Calculated properties

We ran DFT (PBEsol) on vacancy-compensated Cr-doped Pca2₁ ZrO2, Cr on 12.5% of cation sites and vacancies on 3.12% of O sites (zero stress, single Zr28Cr4O62 SQS, single domain, axis 1 ∥ long axis, axis 3 ∥ P (fluorite reference)) (remark: not checked against measurements) and found that its elastic stiffness C44 is 68 GPa, its elastic stiffness C55 is 63 GPa and its elastic stiffness C66 is 91 GPa. When transition state 1 of the aqueous reaction in which water, aided by H2SO4, splits the Si–N bond of the Si nitride model cluster Si(NH2)3-N(SiH3)2 (3 further explicit waters, etchant at 1 mol/L, its parts already together, associative path; at this point: Si-O forms) is calculated with B3LYP-D4/C-PCM, the silicon–nitrogen separation along the bond to the leaving group is 1.698 Å, the imaginary frequency magnitude is 96 cm⁻¹, the Si-O distance (forming bond) is 2.471 Å and the ∠(forming bond, bond to LG) is 85 degrees. When gaseous TiCl2Br (name: bromodichlorotitanium) is calculated with PBE0-D3(BJ)//ωB97X-D3(BJ) (remark: not checked against measurements), the adiabatic ionisation potential (AIP) is 8.87 eV, the EA_v is 1.74 eV, the adiabatic EA is 2.12 eV and the first VDE of the corresponding monoanion is 2.57 eV. We ran HSE06 hybrid DFT on the point defect P_Si in α-quartz SiO2 in P3_221, no. 154 (charge 0, spin 1/2, about C2 symmetry, nucleus: Si with 4 O at 1.60 to 1.62 Å, 4.5 Å from the atom with the most spin, mean of 2 alike) (remark: this charge is never the stable one) and found that its Voronoi atomic spin population ρ is 0.000 electrons. We ran ωB97X-D3(BJ) on gaseous MoOCl⁺ (triplet, cation of: chlorooxomolybdenum) and found that its Hirshfeld atomic charge of Mo is 1.19 e, its Hirshfeld atomic charge of O is -0.15 e, its Hirshfeld atomic charge of Cl is -0.04 e, its Hirshfeld atomic spin population of molybdenum is 1.95, its Hirshfeld atomic spin population of oxygen is -0.08 and its Hirshfeld atomic spin population of chlorine is 0.14. When an O atom (bonded to 1 In and 3 Zn; 2.78 Å from the defect) at interstitial H (charge -1; as a hydroxyl; nearest metals Zn at 2.4 Å, Zn at 2.5 Å, In at 2.5 Å, In at 2.6 Å and In at 2.7 Å) in indium zinc oxide (amorphous, 1 In per 1 Zn) is calculated with HSE06 on r2SCAN geometries (remark: such values missed their lab check; a learned potential made the glass; it may ionize in a larger cell; metals trap two of the electrons, and in HSE06 such forms are almost never as stable as charge +1; includes a lasting rearrangement of the glass; the sign means little, as η is near 1), the oxygen-17 quadrupolar coupling C_Q is 3.07 MHz. We ran rev-vdW-DF2 on the dissociation step *CH2C(O)CHCC → *CCCHCO + *CH2 on the (10-11) facet of Ru (remark: this method missed its lab check) and found that its ETS − EIS, with the adsorbed reactant as initial state is 0.98 eV. We ran RPBE on rescaled r2SCAN geometries on the point defect Br_i in Rh in Fm-3m, no. 225 (Br2 partial pressure of 1 bar, provided no compound precipitates) (remark: not checked against measurements; the small cell strains the interstitial, raising its energy) and found that its log₁₀ solubility of Br (Br/host atomic ratio) at 100 °C is -98.1, its log₁₀ solubility of Br (Br/host atomic ratio) at 400 °C is -56.7 and its log₁₀ solubility of Br (Br/host atomic ratio) at 800 °C is -37.5. When gaseous MoCl(OEt)⁺ (cation of: chloro(ethoxo)molybdenum) is calculated with ωB97M-V//ωB97X-D3(BJ), the ground-state spin multiplicity (2S + 1) is 4. When Sn_Ti–V_Ti in α-Ti (in the lowest-lying minimum on its diffusion path) is calculated with DFT (PBEsol) (remark: a rival form or path lies close; this method missed its lab check), the algebraically smallest eigenvalue of Pij, the elastic dipole tensor (positive if the crystal expands) is -3.7 eV, the P2, elastic dipole tensor eigenvalue with P1 ≤ P2 ≤ P3 (positive for expansion) is -1.6 eV and the largest principal value of the elastic dipole tensor (positive for lattice expansion) is -1.1 eV. We ran B3LYP-D4/C-PCM with no outer waters on aqueous-phase [SiF(OH)4]− (singlet, trigonal-bipyramidal structure) and found that its internuclear distance between the most positively charged H and the O bonded to it is 0.968 Å, its zero point energy EZP is 158.1 kJ mol⁻¹ and its number of atoms directly bonded to the silicon atom is 5. We ran harmonic transition-state theory on optB88-vdW//rev-vdW-DF2 on the reaction SiCl3OCH3* → CH3O* + SiCl3* on Si-terminated NbSi2(10-12) (remark: the same calculation in rev-vdW-DF2 missed its lab check on barriers; DFT didn't follow the whole path) and found that its log₁₀ of the forward rate constant kf (s⁻¹) at 200 °C is 6.2, its log₁₀ of the forward rate constant kf (s⁻¹) at 300 °C is 7.0, its log₁₀ of the forward rate constant kf (s⁻¹) at 400 °C is 7.6, its log10 of the reverse reaction rate per site in s⁻¹ at unit coverages and 300 °C is 0.7 and its log10 of the reactive sticking probability at 300 °C is -4.8. When the bond-breaking step N2H4* → NH2NH* + H* on fluorine-precovered iridium (111), 13.6 F nm⁻² (surface cell area 1.03 nm²) is calculated with harmonic transition-state theory on RPBE//rev-vdW-DF2, the log₁₀ of the forward rate constant kf (s⁻¹) at 200 °C is -9.9, the log₁₀ of the forward rate constant kf (s⁻¹) at 300 °C is -5.8, the log₁₀ of the forward rate constant kf (s⁻¹) at 400 °C is -2.9 and the log10 of the reverse reaction rate per site in s⁻¹ at unit coverages and 300 °C is 1.7. We ran transition-state theory with Eckart tunneling on r2SCAN-D4//ωB97X-D3(BJ) on the bimolecular gas-phase exchange SiH3N(CH3)2 + AlI3 → SiH2IN(CH3)2 + AlHI2 (remark: not checked against measurements; the pair may be trapped as a complex) and found that its log₁₀ of the rate coefficient in cm³ molecule⁻¹ s⁻¹ at 100 °C in the high-pressure limit is -18.5, its log₁₀ of the rate coefficient in cm³ molecule⁻¹ s⁻¹ at 200 °C in the high-pressure limit is -17.9, its log₁₀ of the rate coefficient in cm³ molecule⁻¹ s⁻¹ at 300 °C in the high-pressure limit is -17.5 and its log₁₀ of the rate coefficient in cm³ molecule⁻¹ s⁻¹ at 400 °C in the high-pressure limit is -17.2. When Al_Hf–V_O in monoclinic HfO2 in P2_1/c, no. 14 (q = -1, 4-fold coordinated O site, host O–Hf bond lengths 2.14–2.25 Å) is calculated with r2SCAN meta-GGA (remark: the vacancy's electrons may be shared out unevenly), the avg. Bader charge (2 O sites, 2.0 Å from defect center) is -1.46 e, the avg. Bader charge (2 O sites, 2.2 Å from defect center) is -1.40 e, the Bader partial charge q on one hafnium atom lying 2.6 Å from the defect center is 2.08 e, the Bader partial charge q on one hafnium atom lying 2.7 Å from the defect center is 2.38 e, the Bader partial charge q on one hafnium atom lying 3.0 Å from the defect center is 2.30 e and the q_Bader(O) for one atom 3.0 Å from the defect center (lower of 2 distinct values at this distance) is -1.42 e. We ran r2SCAN meta-GGA on Cu (fcc) sigma-7 (321)[-111] symmetric tilt grain boundary with Al solute (Cu-site substitution, d = 1.1 Å from the GB plane, GB area per solute 0.96 nm²) (remark: this method missed its lab check) and found that its energy change on moving the solute from a substitutional site in bulk Cu to the segregation site is -0.03 eV. When gaseous Ni(O2CH)2 (name: bis(formato)nickel) is calculated with binary-encounter-Bethe (BEB) theory on Hartree-Fock orbitals with an ωB97M-V threshold (remark: not checked against measurements; Hartree-Fock's electronic state may differ from DFT's; a ground state's spin is unsure), the ⟨σ_ion v⟩ for Maxwellian electrons at kT_e = 2 eV is 1e-16 m³/s, the ⟨σ_ion v⟩ for Maxwellian electrons at kT_e = 3 eV is 1.1e-15 m³/s, the ⟨σ_ion v⟩ for Maxwellian electrons at kT_e = 5 eV is 8.6e-15 m³/s and the ⟨σ_ion v⟩ for Maxwellian electrons at kT_e = 10 eV is 5.5e-14 m³/s. When aqueous-phase [Pd(OH)3(H2O)]− (sq. planar, 2S + 1 = 1) is calculated with B3LYP-D4/C-PCM with no outer waters, the d_min(Pd–OH) is 1.993 Å, the longest Pd–OH bond length is 2.026 Å and the Pd–OH₂ distance is 2.133 Å. We ran r2SCAN+rVV10 on one In atom on a free-standing trigonal-prismatic (1H) MoSe2 monolayer with two adjacent Se top-bottom pairs missing (adsorbed state, 77-atom supercell of the sheet) and found that its HOMO level, with the atom-side vacuum level as zero is -5.02 eV and its LUMO energy relative to the vacuum level on the atom's side is -4.57 eV. We ran r2SCAN meta-GGA on Si3N4 in P6_3/m, no. 176 (isostructural with β-Si3N4, [10-10] tensile strain under uniaxial stress conditions) and found that its lateral strain in the [0001] direction at 1% elongation is -0.1 %, its lateral strain in the [0001] direction at 2.5% elongation is -0.3 %, its lateral strain in the [0001] direction at 5% elongation is -0.5 %, its lateral strain in the [0001] direction at 7.5% elongation is -0.6 %, its lateral strain in the [0001] direction at 10% elongation is -0.7 % and its lateral strain in the [0001] direction at 12.5% elongation is -0.8 %. We ran r2SCAN meta-GGA on polar o-Hf0.5Zr0.5O2 with 6.25% of the cations replaced by Ge (fully relaxed, single Hf15Zr15Ge2O64 SQS) and found that its direction-averaged clamped-strain static permittivity is 25.7, its static dielectric constant for E ∥ a (long axis), clamped cell is 19.9, its κ along b (static, fixed strain) is 28.9 and its static k value along the polar c axis at fixed strain is 28.2. When D019 Cd3Mg (geometry optimized at the r²SCAN level) is calculated with LAK + Boltzmann transport with a constant mean free path (remark: not checked against measurements), the transverse orbital magnetoresistance Δρ/ρ at Bλ = 100 T nm (averaged over three axes) is 5.2 %, the transverse orbital magnetoresistance Δρ/ρ at Bλ = 1000 T nm (averaged over three axes) is 100 %, the orbital magnetoresistance with field parallel to current (average of three axes, B times mean free path = 100 T nm) is 2.8 % and the orbital magnetoresistance with field parallel to current (average of three axes, B times mean free path = 1000 T nm) is 36 %. We ran optB88-vdW//rev-vdW-DF2 on the reaction Ir(Me-amd)(CO)2* → Ir(CO)2* + Me-amd* on Si-terminated IrSi(011) (axes b < a < c) (Me-amd: N,N'-dimethylacetamidinate) (remark: this method puts whole depositions too far uphill) and found that its reaction energy at infinite separation of the adsorbed species is -0.94 eV. We ran r2SCAN + T-matrix and Boltzmann transport on the point defect B_Be in wurtzite BeO (+1 charge state, 1 × 10²⁰ defects per cm³, excluding phonon scattering by free carriers) (remark: this method missed its lab check on dopants that give free carriers) and found that its mean phonon-defect scattering rate at 3 THz (mass perturbation only) is 0.0019 ns⁻¹, its mean phonon-defect scattering rate at 4 THz (mass perturbation only) is 0.0062 ns⁻¹, its mean phonon-defect scattering rate at 6 THz (mass perturbation only) is 0.035 ns⁻¹, its mean phonon-defect scattering rate at 8 THz (mass perturbation only) is 0.13 ns⁻¹, its mean phonon-defect scattering rate at 12 THz (mass perturbation only) is 1.1 ns⁻¹ and its mean phonon-defect scattering rate at 16 THz (mass perturbation only) is 1.2 ns⁻¹.